Calculated properties

| Crystal | Case | Functional | Remark | Result |
|---|---|---|---|---|
| chlorinated α-Al2O3(0001), with 5.1 terminal Cl and 5.1 bridging OH per nm² | etch step *AlCl + HF(g) → *AlCl-F + H (on 1 O) (HF splitting its H-F bond), 1.37 nm² cell | r²SCAN+rVV10 | the saddle may be that of another motion; charges from the smooth valence density | Bader charge of the reacting O atom at the transition state -1.65 e; Bader charge of the reacting Al atom at the transition state 2.48 e; Bader charge of the reacting F atom at the transition state -0.83 e; Bader charge of the reacting H atom at the transition state 0.78 e |
| bixbyite-phase In₂O₃(111) after hydroxylation, with 3.4 μ-OH per nm² | etch step *In + *OH + HF(g) + HF(g) → *In-F + HF(g) + H2O(g) (HF turning OH into H2O, with a second HF as the proton's relay), periodic slab with a lateral area of 1.78 nm² | r²SCAN+rVV10 | the saddle covers only a later part of the step; the saddle may be that of another motion; charges from the smooth valence density | Bader charge of the reacting O atom at the transition state -1.29 e |
| hydroxylated β-Ga₂O₃(010) with 5.8 terminal and 5.8 bridging OH per nm² | etch step *Ga + *OH + HI(g) → *Ga-I + H2O(g) (HI turning OH into H2O), periodic slab with a lateral area of 1.37 nm² | r²SCAN+rVV10 | the saddle covers only a later part of the step; charges from the smooth valence density | Bader charge of the reacting O atom at the transition state -1.33 e; Bader charge of the reacting I atom at the transition state -0.68 e; Bader charge of the reacting H atom at the transition state 0.69 e |
| amorphous SiO₂ (4.1 F nm⁻²) | etch step (*O)SiF3 + Cl(g) → *O• + SiClF3(g) (Cl• breaking the last Si-O back bond, from the Si side; once the site has reacted with 2 HF), starting geometry around one Si atom: Si-F bonds of 1.56, 1.57 and 1.57 Å, Si-O bond of 1.60 Å, in a cell of 1.45 nm² | r²SCAN+rVV10 | one patch of a glass that a learned potential made; one site of one small amorphous model; the surface is metastable, as it has a lower form | Bader charge of the reacting O atom at the transition state -1.00 e; Bader charge of the reacting Si atom at the transition state 3.33 e; Bader charge of the reacting Cl atom at the transition state -0.73 e |
| fluorinated wurtzite ZnO (0001) surface carrying 5.6 bridging F atoms per nm² | etch step *ZnF + HF(g) → *ZnF-F + H (on 1 O), where F is shared with Zn and Zn (HF splitting its H-F bond), initial Zn coordination: O at 1.93, O at 1.93, O at 1.94, F at 2.07 Å, lateral cell area 1.08 nm² | r²SCAN+rVV10 | the polar slab has an unscreened field; charges from the smooth valence density | Bader charge of the reacting O atom at the transition state -1.29 e; Bader charge of the reacting Zn atom at the transition state 1.31 e; Bader charge of the reacting F atom at the transition state -0.76 e; Bader charge of the reacting H atom at the transition state 0.65 e |
| adsorbate-free Cu₂O(111) | etch step *Cu + *OH + HCl(g) → *Cu-Cl + H2O(g) (HCl turning OH into H2O; once the site has reacted with 1 HCl), periodic slab with a lateral area of 1.24 nm² | r²SCAN+rVV10 | other bonds change too; the saddle covers only a later part of the step; the surface is metastable, as it has a lower form; charges from the smooth valence density | Bader charge of the reacting O atom at the transition state -1.23 e; Bader charge of the reacting Cl atom at the transition state -0.44 e; Bader charge of the reacting H atom at the transition state 0.44 e |
| amorphous InGaZnO₄ at zero adsorbate coverage | etch step CHF3(g) → CHF2 (on 1 O) + F (on 1 Ga), with the surface's O-Ga parted (CHF3 breaking its C-F bond), lateral cell area of 1.16 nm² | r²SCAN+rVV10 | one patch of a glass that a learned potential made | Bader charge of the reacting O atom at the transition state -1.23 e; Bader charge of the reacting Ga atom at the transition state 1.99 e; Bader charge of the reacting C atom at the transition state 1.71 e; Bader charge of the reacting F atom at the transition state -0.74 e |
| pristine rutile GeO₂(110) | etch step *Ge + *OH + HBr(g) → *Ge-Br + H2O(g) (HBr turning OH into H2O; once the site has reacted with 1 HBr), periodic slab with a lateral area of 1.07 nm² | r²SCAN+rVV10 | sensitive to the slab's thickness; charges from the smooth valence density | Bader charge of the reacting O atom at the transition state -1.28 e; Bader charge of the reacting Br atom at the transition state -0.32 e; Bader charge of the reacting H atom at the transition state 0.41 e |